Compound; Symmetry; System; Method; Result
Pd8W; I4/mmm, no. 139; -; EAM (force field); "Hill shear modulus 39.02 GPa; E_VRH 108.6 GPa; elastic constant C11 247.8 GPa; elastic constant C12 109.0 GPa; elastic constant C13 150.3 GPa; elastic constant C33 187.8 GPa"
AgCN; P6mm, no. 183; -; HSE06+D3; "theoretical E_g (direct) 4.230 eV; reciprocal of the direction-averaged inverse hole effective mass 1.299 m_0; median photon energy of the optical transitions 8.733 eV"
Hg3CdS3Te; R3m, no. 160; -; N12; theoretical E_gap 0.0 eV
Li3NpS4; Pmmm; -; HSE06 hybrid DFT; theoretical E_gap 0.0 eV
Al8Ru2Ni3Rh3; P4mm, no. 99; -; r2SCAN meta-GGA; "electronic density of states near the Fermi level (within about 0.4 eV) 0.289 states/eV per atom; ΔE relative to the P4/mmm ordered structure (50% unlike pairs) -7.185 meV/atom"
BaSCl; C2/m; -; DFT-LDA; Debye temperature from elastic constants 190.5 K
In2Ca3O6; I4/mmm, no. 139; -; r2SCAN+rVV10; "reciprocal of the direction-averaged inverse hole effective mass 0.908 m_0; median photon energy of the optical transitions 7.834 eV"
BN; P-6m2, no. 187; uniaxial [1-100] strain of +3%; DFT-LDA; conduction-band effective mass 0.74 m_0